Calculated properties

| Crystal | Symmetry | Theory | Result |
|---|---|---|---|
| C3H9AlCl3P | P21/m | r2SCAN+rVV10 | shortest C–H bond length 1.09 Å; shortest C–P bond length 1.81 Å; shortest Al–Cl bond length 2.14 Å |
| orthorhombic BaPtCuGa₅ | Imm2, orthorhombic | r2SCAN | shortest Cu–Ga bond length 2.32 Å; shortest Pt–Ga bond length 2.42 Å; shortest Ba–Cu bond length 3.38 Å |